Simulation summary

formula  space group  case  functional  E_vac − EF [eV]
H3LiNi(100)  Pm-3m  NiH2 termination above LiH  r²SCAN  4.41
In2Rh4YZn(100)  P4/mmm  YRh2In termination above Rh2ZnIn  r²SCAN  3.89
Cu3F8Sn(101)  C222  CuF2 termination above CuSnF4  r²SCAN  5.46
HfTiPd2Cu2In2  P-4m2  (100) surface, ending in HfPdCuIn over TiPdCuIn  r²SCAN  4.27
V3Zn2(001)  I4/mmm  V termination above V  r²SCAN  4.66
CaLa5Te6(001)  C2/m  CaLa2 termination above 3 Te  r2SCAN+rVV10  3.26
HfAuGa  P-6m2  (0001) surface, ending in Au over Ga  r²SCAN  4.94
RhPt4  I4/m  (101) surface, ending in Pt over Pt, Pt and Pt  r²SCAN  5.33
ordered VW0.25Mo0.75(011)  Pmmm  VMo termination above VMo and VW  r²SCAN  3.83
Ir4Sn4Sr3(100)  I-43m  3 Sr termination above 2 Ir  r²SCAN  2.66
SrGaAl  P-6m2  (0001) surface, ending in Sr over GaAl  r²SCAN  3.01
GdNiZn(11-21)  P-62m  NiZn termination above Gd  r²SCAN  3.67